{"compound": "HgCd3ZnTe5", "space_group": "R3m", "method": "DFT (LDA)", "mean electron effective mass [m_e]": 0.03}
{"compound": "SiC3O8", "space_group": "C2", "method": "DFT-HSE06", "remark": "doubtful", "hole mass (harmonic mean over directions) [m_e]": 2.736}
{"compound": "GeSi7C8", "space_group": "R3m", "method": "DFT-HSE06", "theoretical smallest direct gap [eV]": 3.972, "hole mass (harmonic mean over directions) [m_e]": 0.588}
{"compound": "Hf2Pb", "space_group": "I4/mcm", "method": "DFT-HSE06", "formation energy [eV/atom]": -0.07}